Simulation summary

Compound & Symmetry & System & Method & Remark & Result \\
\hline
orthorhombic Al$_{2}$Au$_{2}$U(110) surface & Cmme, #67 & thickness t = 4.3 Å & DFT (PBEsol) & not the ground state; doubtful: differences from other cells or methods may come from unequal k-meshes, smearings or other settings & largest local spin magnetic moment μ$_{spin}$ 2.440 μB \\
orthorhombic Al$_{5}$As$_{8}$BGa$_{2}$ & Fmm2, #42 & neutral Al-on-As antisite (site 1 of 4), 32-atom simulation cell, with respect to the elemental phases & DFT (PBEsol) & doubtful & E$_{form}$ 2.94 eV \\
hexagonal B$_{6}$ScV$_{2}$ & P6/mmm, #191 & Zr dopant on a vanadium site, 1 of 12 replaced & DFT (r2SCAN) & - & a-axis length 5.257 angstrom; c 3.220 angstrom; ⟨d⟩ from the doped site to its 12 NNs 2.426 angstrom; change in cell volume per atom 1.893 % \\
trigonal Al$_{3}$Co$_{2}$Ni(11-20) surface & P3m1, #156 & thickness t = 8.1 Å & EAM (force field) & - & surface formation energy 2.31 J/m^2 \\
trigonal Se$_{10}$Sn$_{4}$Zr & P-3m1, #164 & neutral missing Sn atom (site 2 of 2), 45-atom simulation cell, with respect to the elemental phases & HSE06+D3(BJ) & doubtful: it includes the strain energy of another functional's geometry & E$_{form}$ 5.59 eV \\
orthorhombic F$_{5}$K$_{2}$Ti(100) surface & Immm, #71 & thickness t = 8.0 Å & hybrid DFT (HSE06) & - & electron affinity 0.91 eV \\
Ta6Zn7 & R-3m & Al substituting for Zn (6-fold site), 3.57% Al & hybrid DFT (HSE06) & - & electronic density of states near the Fermi level (within about 0.4 eV) 0.356 states/eV per atom \\
monoclinic GeSi & C2, #5 & - & hybrid DFT (HSE06) & - & d$_{min}$ (non-H atoms only) 2.357 angstrom \\
Mo4CoGaSe2S6 & R3m & - & hybrid DFT (HSE06) & - & net magnetization 0.14 μ_B/atom \\
trigonal O$_{6}$RaSb$_{2}$(10-11) surface & P-31m, #162 & thickness t = 11.0 Å & DFT-LDA & - & ionization potential (IP) 6.95 eV \\
tetragonal Nb$_{2}$RuTa$_{2}$(101) surface & I4/mmm, #139 & thickness t = 9.4 Å & DFT-LDA & - & electronic density of states near the Fermi level (within about 0.2 eV) 0.756 states/eV per atom \\
rhombohedral GeMnTe$_{3}$ & R-3, #148 & 2D slab, 1-layer slab & DFT-LDA & - & net magnetization 0.80 μ_B/atom \\